| compound | symmetry | case | theory | remark | result |
|---|---|---|---|---|---|
| ordered W0.5Mo0.5O3 | Amm2, No. 38 | - | r2SCAN | - | computed band gap 1.8 eV |
| (1 1 0)-oriented As2GeIn4S surface | I-4, No. 82 | - | r2SCAN+rVV10 | - | γ_surf 0.7 J/m2 |
| (1 1 0)-oriented BaC2O2N4·3H2O surface | P21/c, No. 14 | - | r2SCAN+rVV10 | - | γ_surf 0.3 J/m2 |
| CdC6H9N9·3H2O | Cc | - | r2SCAN+rVV10 | - | formation energy from the elements -0.3 eV/atom |
| ordered BaIn0.0625Al1.9375O4 | P1, No. 1 | - | r2SCAN | - | ρ 4.13 g/cm³; signed distance to the hull of all other phases (positive above) 8 meV per atom; atomization energy per atom 6.21 eV/atom |
| (0 0 1)-oriented La5Sb4Te surface | Immm, No. 71 | - | r2SCAN+rVV10 | - | γ_surf 0.9 J/m2 |
| Pb3Sn | P-4m2 | (112) surface | r2SCAN+rVV10 | - | γ_surf 0.3 J/m2 |
| Si2BP | I-42d | (001) surface | r2SCAN | may be polar | γ_surf 1.8 J/m2 |
| Cu3NbO4 | I-42m, No. 121 | - | r2SCAN | - | volume 12 Å³ per atom |
| Mg3O12V4Y | P1, No. 1 | - | r2SCAN | - | largest local moment 1.17 μ_B; magnetization 0.18 T |
| (1 1 2)-oriented Ho3Tl5 surface | Cmcm, No. 63 | - | r2SCAN | - | γ_surf 0.8 J/m2 |
| NdCu2Zn9 | I41/amd | (110) surface, slab: large | RPBE | - | RPBE adsorption energy of H -0.119 eV |
| Ag2CdSiTe2Se2 | Fmm2 | - | r2SCAN+rVV10 | - | formation energy from the elements -0.3 eV/atom |
| La5Te3 | Pnma, No. 62 | - | r2SCAN | - | computed band gap 0.0 eV |
| 1:2 ordered perovskite Ba3MgO9Ta2 | - | - | r2SCAN+rVV10 | - | elastic shear modulus 94 GPa; Young's modulus 234 GPa |
| AsSSc | Pnma, No. 62 | - | r2SCAN | - | formation energy from the elements -1.5 eV/atom |
| Y12Al3O5 | Ia-3d | (110) surface | r2SCAN | on (110), next to Y | r²SCAN barrier height ΔE‡ for dissociating adsorbed H2 0.09 eV; E_ads(dissociated H2, adjacent fragments, r2SCAN) -2.35 eV; DFT-r2SCAN transition-state energy for bond cleavage in H2 -0.11 eV |
| ordered In0.5Ga0.5As0.5P0.5 | R3m, No. 160 | molybdenum-on-indium substitution | the study of a defect in HSE06 (with r2SCAN+rVV10's lattice and size correction) | - | depth of the defect donor level from the conduction band edge (HSE06 hybrid functional) 0.21 eV; deepest defect energy level above the VBM or below the CBM, whichever is closer (DFT-HSE06) 0.21 eV |
| CdGeIn2N4 | Pmn21, No. 31 | - | G0W0 with spin-orbit coupling | - | computed band gap 1.4 eV |
| CaO5Zr2 | Cmcm, No. 63 | - | r2SCAN | - | magnetic moment 0.0 μ_B/atom |
| AsBi3Te3 | P21/m, No. 11 | - | HSE06+D3 | - | computed band gap 0.1 eV |
| (2 0 -1)-oriented Cu2Sc5 surface | C2/c, No. 15 | - | r2SCAN | - | workfunction 3.4 eV |
| orthorhombic Cu2S4SiZn | - | - | HSE06+D3 | - | magnetic moment 0.0 μ_B/atom |
| beta1-AlCu3 | Fm-3m, No. 225 | - | r2SCAN | - | average energy of a set of vacancies 0.45 eV |
| SnYb | P4/mmm, No. 123 | - | r2SCAN+rVV10 | - | elongation of the equilibrium crystal shape 1.28; Wulff shape flatness 1; largest {hkl} Wulff area fraction 37 %; average surface energy of the equilibrium crystal shape 0.884 J/m2; 5 nm particle formation energy -0.592 eV/atom; particle sphericity from the Wulff construction 0.94 |
| ORuZr3 | Cmcm, No. 63 | phosphorus in an interstitial position | r2SCAN | with one O atom pushed out of its site | lattice volume expansion due to a single phosphorus interstitial 24.7 Å^3 |
| (1 3 0)-oriented CGeNb3 surface | Cmcm, No. 63 | - | r2SCAN | - | CO adsorption energy (r2SCAN) -1.873 eV |
| B2Fe5Ge | I4/mcm, No. 140 | - | r2SCAN | - | volume 10 Å³ per atom |
| Al2Fe3Mn4 | P-1, No. 2 | - | r2SCAN | - | formation energy from the elements -0.1 eV/atom |
| CuNiS2 | Cmc21, No. 36 | - | r2SCAN+rVV10 | - | largest local moment 0.42 μ_B; magnetization 0.00 T; magnitude of the spin polarization at the Fermi level 0.00 %; min(E_non-FM) − E_FM -10 meV per magnetic atom |
| BaO4Sn3 | P-62c, No. 190 | lithium in an interstitial position | r2SCAN, against HSE06's band edges | - | donor depth below E_c 0.54 eV; acceptor ionization energy 2.19 eV; depth ΔE of the deepest defect level from the closer of E_c and E_v 0.54 eV |
| BiInTe3 | P21/m | - | r2SCAN+rVV10 | - | ρ 6.01 g/cm³; signed distance to the hull of all other phases (positive above) 109 meV per atom; atomization energy per atom 2.78 eV/atom |